According to r2SCAN+rVV10, the band of the rock of CH3 bonded to Si (the highest in wavenumber of 3 such; 3 modes per cell) at the reacting site after the step Si-H* + SiMe3(NMe2) → Si-SiMe3* + HNMe2 on H/Si(110) at 1 ML coverage (one H atop each surface Si) (1.3 nm² cell) (remark: the product may have lower forms) has an intensity-weighted centroid of the harmonic frequencies of 850 cm⁻¹ and a harmonic freq. (deuterated, H → D) of 710 cm⁻¹.
According to rev-vdW-DF2, the band of the wag of NH2 bonded to Si (3 modes per cell) on (0001)-oriented β-Si₃N₄ with 6.0 NH₂ and 6.0 NH surface species per nm² (1.5 nm² cell) (remark: such values missed their lab check in r2SCAN+rVV10; less sure, as it couples to atoms that were held) has an intensity-weighted centroid of the harmonic frequencies of 539 cm⁻¹.
At the r²SCAN level, Si_Zr-Nb_Zr in baddeleyite (ZrO₂) (charge -1, C1 symmetry, local vibrational mode: the highest of 2, mainly a stretch of O-Si) (remark: its lab check passed, but had no case like this) shows a vibrational frequency in the harmonic approximation of 943 cm⁻¹, a harmonic wavenumber for ²⁸Si → ³⁰Si isotopic substitution at the Si atom of the defect of 938 cm⁻¹ and a harmonic vibrational frequency with ¹⁸O substituted for ¹⁶O at an O site 1.64 Å from the defect Si atom of 905 cm⁻¹.
At the RPBE at r2SCAN's lattice level, W_Hf-C_O in monoclinic HfO₂ (charge -1, at a 4-fold site of O, C1 symmetry, local vibrational mode: the only one, mainly a stretch of W-C) (remark: its lab check passed, but had no case like this) shows a vibrational frequency in the harmonic approximation of 959 cm⁻¹.